[r2SCAN+SOC] MoRh6Ga (#123) (remark: doubtful: it includes the strain energy of another functional's geometry): formation energy = -0.33 eV/atom
[PET-MAD-S 1.6 (machine-learned potential)] Nb2InSn3 (#43): formation energy = -0.08 eV/atom
[r²SCAN] SrAl2ZrO6 (#155): formation energy = -3.34 eV/atom
[PBEsol] SnSi3O8 (#5): formation energy = -2.50 eV/atom
[r²SCAN] Zr6PdSe2 (#189): formation energy = -0.82 eV/atom
[LDA] KRhAu3C6N6 (#149) (remark: doubtful: it includes the strain energy of another functional's geometry): formation energy = 0.29 eV/atom
[HSE06] zirconium digermanide (ZrGe2) (#191) (remark: doubtful: it includes the strain energy of another functional's geometry): formation energy = -0.09 eV/atom
[TPSS] In4GaAlAs6 (#8): formation energy = -0.26 eV/atom
[MACE-MPA-0 (machine-learned potential)] CsRbOsO4 (I-4): formation energy = -1.53 eV/atom
[r²SCAN] EuGe3 (P63/mmc): formation energy = -0.37 eV/atom
[r²SCAN] PdPt3Si4 (#8): formation energy = -0.65 eV/atom
[r2SCAN+D3(BJ)] RbAlS2 (#15) (remark: doubtful: it includes the strain energy of another functional's geometry): formation energy = -1.57 eV/atom
[rMS-RPBEl] Hf2Mn (I4/mmm): formation energy = -0.07 eV/atom
[PBEsol] IrCuN4 (#65): formation energy = 1.31 eV/atom
[r²SCAN] lutetium arsenate (LuAsO4) (#14): formation energy = -2.41 eV/atom
[WC] Zr3TiC2Pb2 (P3m1): formation energy = -0.74 eV/atom